Simulation summary

CaCO3 (space group R32) by HSE06 hybrid DFT -> calculated direct band gap 7.35 eV, ρ 2.65 g/cm3 [measured: CaCO3 (calcite, R-3c): density 2.71 g/cm³ (298 K)]
NdFeNi3B (space group P6/mmm) by r2SCAN meta-GGA -> heat of formation -0.32 eV atom⁻¹